First-principles data

A neutral vacancy on the C sublattice (VC) in C4Cr4Pa (#87) (C-rich chemical potentials) was studied in DFT-r2SCAN, where its defect formation enthalpy ΔHf equals 1.70 eV.
A neutral vacancy on the Sc sublattice (VSc) in Co4Ga2GeSc9 (#123) (Sc-rich chemical potentials) was studied in DFT-r2SCAN, where its defect formation enthalpy ΔHf equals 0.40 eV.